Formula  Symmetry  System  Theory  Remark  Result
high-pressure orthorhombic tungsten dioxide  -  -  RPBE//rev-vdW-DF2  not checked against measurements  harmonic formation enthalpy at 298 K relative to solid W and gaseous O₂ at 1 bar -1.698 eV atom⁻¹
bare β-Ga2O3(010)  -  ligand transfer O* + SiF4 → O-SiF3* + F*, which hands F to a top Ga atom (originally bonded to 3 O), 1.37 nm² cell  HSE06-D3(BJ)//r²SCAN+rVV10  not checked against measurements; a higher saddle may lie on the way; the saddle covers only a later part of the step; the saddle covers only part of the step; the surface is metastable, as it has a lower form  backward reaction barrier 0.27 eV
O vacancy near the interface of La-doped HfO2/SiO2 on Si(001)  -  0.2 Å into the amorphous HfO2 from interface 2, the first interface of SiO2 with HfO2, total charge +1, reaction: H in the O vacancy → the vacancy + H on a nearby anion  HSE06 + transition-state theory with a kT/h prefactor  one path at one site in one model; not checked against measurements  base-10 logarithm of the zero-point-corrected forward rate in s⁻¹ at 125 °C -8.2; base-10 logarithm of the zero-point-corrected forward rate in s⁻¹ at 400 °C 0.7
a-InGaO (In:Ga = 1:5)  -  H atom (neighbours Ga at 1.84 Å (which has 5 O); nearest O at 2.57 and 2.64 Å; H at 0.884 Å) at an O vacancy holding two H (charge +1; as H2; the missing O was bonded to 3 Ga; nearest metals Ga at 2.2 Å, Ga at 2.2 Å, Ga at 2.5 Å, In at 3.5 Å and Ga at 3.7 Å)  LAK on r²SCAN geometries  not checked against measurements; a learned potential made the glass; it may ionize in a larger cell; this form is never the stable one in HSE06  one-third of the trace of the ¹H hyperfine tensor 176 MHz; principal hyperfine parameter A_ii of ¹H (smallest in magnitude) 160 MHz; ¹H HFCC (intermediate-magnitude principal component) 161 MHz; strongest principal hyperfine coupling to the hydrogen-1 nucleus 206 MHz
amorphous Al2O3 with 7.2 OH per nm²  -  reaction Mo(CO)6 → Mo(CO)5* + CO at a full inhibitor layer of hexanethiol (bound by HexSH + OH* → C6H13S* + H2O; 4.5 per nm²), less one molecule per cell,, 1.11 nm² cell, gas at 10 Pa  transition-state theory on optB88-vdW//r²SCAN+rVV10  not checked against measurements; from a constrained structure, not a true saddle; one patch of a glass that a learned potential made; the slab has a lower form; with estimated vibrations  log k (base 10, k in s⁻¹) for the surface reaction from the adsorbed state at 250 °C -14.3
the reaction HCO* → CH* + O* on Ru(10-11)  -  -  harmonic transition-state theory on r²SCAN+rVV10//rev-vdW-DF2  the same calculation in rev-vdW-DF2 missed its lab check on barriers  log10 of the forward rate coefficient in s⁻¹ at 200 °C 6.9; log10 of the forward rate coefficient in s⁻¹ at 300 °C 8.0; log10 of the forward rate coefficient in s⁻¹ at 400 °C 8.8; log10(k_rev/s⁻¹) at 300 °C, per site at unit coverages -5.0
layered hexagonal phase of Ga₀.₇₅Sc₀.₂₅N with a boron cation fraction of 16.7%, constrained to stay flat  -  stress-free, one quasi-random Ga28Sc12B8N48 cell  DFT-LDA  not checked against measurements  unit-cell dimension a 3.243 Å; c lattice parameter 4.787 Å
gaseous ZrI4  -  name: zirconium tetraiodide  CCSD(T)//ωB97X-D3(BJ)  not checked against measurements  adiabatic ionisation potential (AIP) 9.30 eV; electron affinity E(optimized neutral) − E(optimized anion) 2.05 eV
LaFe₄P₁₂  No. 204  r2SCAN structure  r²SCAN + Boltzmann transport with a constant relaxation time  this method missed its lab check on Hall coefficients for a constant mean free path  ordinary Hall effect (OHE) coefficient at 295 K (weak field, negative for electrons) 10.8 ×10⁻¹⁰ m³/C
bare Cu(111)  -  ordered monolayer of the amine C10H6F17N (R-NH2 → RNH2*, R = 1H,1H,2H,2H-perfluorodecyl), 3.04 molecules per nm², 1 per cell  rev-vdW-DF2  -  number of gauche defects in the chains 0 per cell; avg. no. of bonds to substrate 1 per molecule; distance from the adsorbed molecule's N to the surface Cu it is bonded to 2.15 Å
tetragonal perovskite barium titanate  -  niobium atom occupying a titanium lattice site  DD-RSH-CAM  the perfect host is probably unstable at 0 K; this method missed its lab check on levels  300 K emission peak width (FWHM) for capture of a VBM hole by the 0 charge state 0.75 eV
surface reaction Mo(NH₂)Cl₅(ads) → Mo(HCl)(NH)Cl₄(ads) on Mo/N-terminated β-Mo₂N(001)  -  -  rev-vdW-DF2  this method puts whole depositions too far uphill  ΔE_rxn (species adsorbed separately) 0.58 eV
TaCl₅* on hexagonal La₂O₃(0001) hydroxylated to 10.0 OH per nm²  -  coverage 0.83 per nm², intact  r²SCAN+rVV10  not checked against measurements; one of several forms of this termination; the surface is metastable, as it has a lower form; a bond of the surface opens  E_ad (negative values indicate attraction to the surface) -4.16 eV
gas-phase electron-impact dissociative ionization FeO₂ + e⁻ → O⁺ + FeO + 2e⁻  -  -  B2GP-PLYP-D3(BJ)//ωB97X-D3(BJ)  not checked against measurements; a ground state's spin is unsure  thermochemical threshold E_th(0 K) 17.91 eV
overall reaction RhCl(CO)₂(g) + (1/6) Al(CH₃)₃(g) → Rh(s) + (1/6) AlCl₃(g) + (1/2) CH₃Cl(g) + 2 CO(g)  -  -  r²SCAN+rVV10//rev-vdW-DF2  this method missed its lab check, putting depositions too far uphill  ΔE_rxn (electronic) 0.09 eV; free energy change of the reaction at 200 °C, 1 bar of each gas -0.80 eV; free energy change of the reaction at 300 °C, 1 bar of each gas -0.98 eV; free energy change of the reaction at 400 °C, 1 bar of each gas -1.14 eV
amorphous In-Ga-Zn-O (In:Ga:Zn = 1:1:4)  -  O atom (bonded to 2 Ga and 2 Zn at 1.84 to 2.10 Å), defect-free, quenched sample 3  r²SCAN with semicore states  such values missed their lab check; a learned potential made the glass  C_Q (e²qQ/h) of ¹⁷O 2.24 MHz
amorphous Ta₂O₅ surface bearing 4.7 OH groups per nm²  -  reaction O-H* + MoF6 → O-MoF5* + HF, 1.27 nm² cell, gas at 10 Pa  transition-state theory on HSE06-D3(BJ)//r²SCAN+rVV10  r2SCAN+rVV10 missed its lab check on sticking probabilities; a lower path may exist; a proton moves first, over the path's highest saddle; includes a surface proton's move; one patch of a glass that a learned potential made; other bonds change too; the slab has a lower form  log10 of the net rate per site in s⁻¹ at 150 °C, ignoring competing reactions 4.2; log10 of the net rate per site in s⁻¹ at 250 °C, ignoring competing reactions 4.2; log10 of the net rate per site in s⁻¹ at 350 °C, ignoring competing reactions 4.1; log10 of the net rate per site in s⁻¹ at 450 °C, ignoring competing reactions 3.8
CaCu5-type YCu₅  -  r2SCAN structure  r²SCAN + spin-orbit coupling  -  Fermi velocity averaged over the Fermi surface 7.08 ×10⁵ m/s
diamond cubic Si  Fd-3m  interstitial Sc, net spin 1 μB at charge +2 and 2 μB at charge +1  HSE06 hybrid DFT  the spin is unsure; such values missed their lab check  free-to-bound emission linewidth at 0 K (electron capture in charge state +2) 0.09 eV; 0 K emission peak width (FWHM) for capture of a VBM hole by the +1 charge state 0.09 eV
gas-phase dissociative electron attachment e⁻ + Si(tBu)Cl2 → SiCl2⁻ + tBu  -  -  r²SCAN-D4//ωB97X-D3(BJ)  not checked against measurements  thermochemical threshold E_th(0 K) 0.35 eV
vacuum-separated HfO₂ (111) slab containing 5 cation layers and constructed from the monoclinic structure (space group P21/c)  -  at -3% biaxial strain, bare  r²SCAN+rVV10  not checked against measurements  effective coordination number (ECN) in cation layer 1 from the surface, top and bottom averaged 5.6; effective coordination number (ECN) in cation layer 2 from the surface, top and bottom averaged 6.6; effective coordination number (ECN) in cation layer 3 from the surface, top and bottom averaged 6.6
clean W(110)  -  C atom (bonded to 2 H and 2 C; C-C 1.52 to 1.53 Å) of intact adsorbed HexSH, coverage 0.88 per nm²  r²SCAN on r²SCAN+rVV10 geometries  at best metastable, as a reacted form is lower  net Bader charge of the carbon atom in the ground state 0.04 e
BSG (Si₃₀B₈O₇₂, B:Si = 4:15)  -  one H2 molecule, at one cell's bottleneck, in a ring of 6 Si, 2 B and 8 O atoms, centred 2.05 Å from the nearest atom of the undisturbed glass, closest contact H to O 2.11 Å  r²SCAN on r²SCAN+rVV10 geometries  not checked against measurements; the glass is a bond-switching model  activation energy for permeation, from the gas phase to the top of the easiest path through the glass 0.49 eV; bottleneck energy of the easiest diffusion path through the glass, relative to the most stable site 0.53 eV
clean Ir(111)  -  surface Ir atom (bonded to 9 Ir, and to Cl of the adsorbate; 0.1 Å above the adsorbate-free surface's top heavy atom) beside intact adsorbed SiMe3Cl, coverage 0.98 per nm²  RPBE ΔSCF on r²SCAN+rVV10 geometries  its lab check passed, but had no case like this; at best metastable, as a reacted form is lower  Ir 4f7/2 binding energy (referenced to the Fermi level, calibrated to one measured line) 60.50 eV; Ir 4f7/2 chemical shift referenced to the substrate's own Ir 4f7/2 line -0.30 eV
yttrium-doped R3m InGaZnO₄ with a dopant concentration of 3.1×10²¹ cm⁻³ (25% of the indium sites)  -  crystal with Ga and Zn in separate layers, periodic array of neutral dopants, at the undoped r2SCAN lattice, no spin-orbit coupling  r2SCAN meta-GGA  not checked against measurements  ΔE_V on doping (host-core aligned) -0.023 eV; fraction of spectral weight preserved at the valence band edge 99 %; Y share of the VB edge 0.2 %; ΔE_CBM (doped minus undoped, host cores aligned) 0.296 eV; conduction-band-edge spectral weight after doping 90 %; Y-projected weight of the conduction-band edge 1.8 %
ScNi  Pm-3m  -  TASK  not checked against measurements  total Fermi surface area, summed over both spins 42.6 Å⁻²; Fermi velocity averaged over the Fermi surface 6.86 ×10⁵ m/s; g(E_F), electronic density of states per atom at the Fermi level 0.607 states/(eV atom)
pristine TiN(100)  -  O atom (bonded to 2 O) of intact adsorbed O3, coverage 0.86 per nm²  r²SCAN+rVV10  at best metastable, as a reacted form is lower  O–O bond length 1.43 Å; height above the topmost non-hydrogen atom of the adsorbate-free surface 2.6 Å
AuAl  No. 11  0.2 at.% excess Al, cell with β = 92°  RPBE + transition-state theory with r²SCAN vibrations  the same calculation in r2SCAN missed its lab check on diffusion in compounds; a lower path may exist  Arrhenius activation energy of the b-axis net-transport diffusion coefficient (not the tracer one) of Au at 300 °C 0.96 eV; log10 of the mass-transport (non-tracer) diffusion coefficient of Au along the b axis in cm²/s at 100 °C -16.6; log10 of the mass-transport (non-tracer) diffusion coefficient of Au along the b axis in cm²/s at 300 °C -12.5; log10 of the mass-transport (non-tracer) diffusion coefficient of Au along the b axis in cm²/s at 400 °C -11.2
wurtzite-type AlN doped with silicon on 4.17% of the cation sites and carbon on 4.17% of the anion sites  -  stress-free, one quasi-random Al46Si2C2N46 cell  DFT (PBEsol)  -  static dielectric constant perpendicular to c at fixed strain 8.44; c-axis static dielectric constant, strain-clamped 10.06
In3AlAs4  P-43m  Ge on As's site, an ordered alloy  HSE06 hybrid DFT  not converged with the cell's size; spin-orbit coupling matters here, and is left out; not checked against measurements  (0/-) thermodynamic transition level above the valence band edge 0.14 eV; (0/-) thermodynamic transition level below the conduction band edge 0.89 eV
amorphous In-Ga-Zn-O (In:Ga:Zn = 4:2:3)  -  In atom (neighbours O at 2.11, 2.16, 2.18 and 2.28 Å; nearest metal In at 3.16 Å; 3.2 Å from the defect) with the most spin in its sphere at an O vacancy (charge +1; the missing O was bonded to 2 In and 2 Zn; nearest metals In at 2.0 Å, Zn at 2.2 Å, Zn at 2.6 Å, In at 3.2 Å and In at 3.5 Å)  r2SCAN meta-GGA  a learned potential made the glass; it may ionize in a larger cell; this form is never the stable one in HSE06  integrated s spin density within the atom's PAW sphere 0.114 electrons; p-orbital spin population in the atom's PAW sphere 0.033 electrons; l = 2 spin population in the atom's PAW augmentation sphere 0.003 electrons
amorphous SiO₂ surface bearing 4.1 OH groups per nm²  -  reaction Ru(tmm)(CO)3 → Ru(tmm)(CO)2* + CO (Ru(tmm)(CO)3 = tricarbonyl(trimethylenemethane)ruthenium), 1.45 nm² cell  r²SCAN+rVV10  this method missed its lab check on barriers; one patch of a glass that a learned potential made; the adsorbed and transition states count from slightly different forms of the surface; the saddle may be that of another motion; the slab has a lower form  E_TS − E_IS, with the adsorbed state as initial state (IS) 1.89 eV